Calculated properties

At the SevenNet-l3i5 (machine-learned potential) level, K3NbO4 (I-42m, No. 121) (remark: without LO-TO splitting) shows a maximum zone-center phonon frequency (no LO-TO splitting) of 786 1/cm.